crystal, case, method, remark, result
Σ21 (4-21)[11-2] symmetric tilt grain boundary in rock-salt ZrN, -, r2SCAN, not checked against measurements, separation energy 2.62 J/m^2
W/C/W sandwich with bcc (001) leads and an C coverage of 8.3 atoms/nm², "listed in order from bottom to top, close-packed rows aligned in plane", PBEsol, the same calculation in r2SCAN missed its lab check; an idealized interface, work of separation at the weakest cut 5.02 J/m^2
Σ29 (520)[001] coincidence site lattice symmetric tilt boundary in fcc aluminum, -, r2SCAN, not checked against measurements, separation energy 1.64 J/m^2
C54 TiSi2(001) / 7.7 O atoms per nm² / bcc Mo(110) junction, "bottom first and top last, 4:11 matched surface cells, strain ε_max = 2%, close-packed directions offset by 13° from each crystal to the one above, unit cell with a shortest and c longest", PBEsol, the same calculation in r2SCAN missed its lab check; an idealized interface; the parted faces rebuild; a lower structure may exist, work of separation at the weakest cut 2.10 J/m^2
Σ31 (7-32)[11-2] symmetric tilt grain boundary in bcc Mo, -, RPBE, not checked against measurements, separation energy 3.90 J/m^2
Σ = 17 [001](530) symmetrical tilt boundary in diamond cubic carbon, -, r2SCAN, not checked against measurements, separation energy 7.88 J/m^2
WC-type WC (42-61) twin boundary, -, r2SCAN, not checked against measurements; a lower structure may exist; may not be converged, separation energy 4.19 J/m^2
Σ11 (441)/(-2-25)[1-10] asymmetric tilt grain boundary in diamond-cubic Si, -, HSE06, not checked against measurements; may not be converged, separation energy 2.71 J/m^2
the Σ29 (520)[001] symmetric tilt grain boundary in fluorite NiSi2, -, PBEsol, not checked against measurements; a lower structure may exist; may depend on the cell's size, separation energy 2.25 J/m^2
the (120) twin boundary in monoclinic ZrO2, -, PBEsol, not checked against measurements, separation energy 1.98 J/m^2
Σ39 (752)[-111] symmetric tilt grain boundary in bcc Ta, -, RPBE, not checked against measurements, separation energy 3.63 J/m^2
the hcp Ru(0001) / 3.5 C atoms per nm² / hcp Ru(0001) junction, "listed from the bottom up, close-packed rows parallel", PBEsol, the same calculation in r2SCAN missed its lab check; an idealized interface, work of separation at the weakest cut 5.44 J/m^2
(107)[010] STGB in C11b MoSi2, -, r2SCAN, not checked against measurements, separation energy 2.98 J/m^2
the (10-14) twin boundary in WC-type MoP, -, RPBE, not checked against measurements; a lower structure may exist, separation energy 2.83 J/m^2
the Σ39 (752)[-111] symmetric tilt grain boundary in fcc Ir, -, PBEsol, not checked against measurements, separation energy 4.71 J/m^2
Σ3 [1-10] asymmetric tilt grain boundary with boundary planes (110) and (114) in bcc Nb, -, RPBE, not checked against measurements, separation energy 3.14 J/m^2